Simulation summary

Formula & Case & Method & Remark & log10[k(250 °C)/s⁻¹] for the adsorbed precursor state reacting \\
\hline
clean TiN (100) facet & reaction RuCp2 → Ru(C5H5)* + C5H5* (RuCp2 = bis(cyclopentadienyl)ruthenium), 1.16 nm² cell, gas at 10 Pa & transition-state theory on rev-vdW-DF2//r2SCAN+rVV10 & this method missed its lab check on sticking probabilities; a structure isn't fully relaxed; with estimated vibrations & -7.8 \\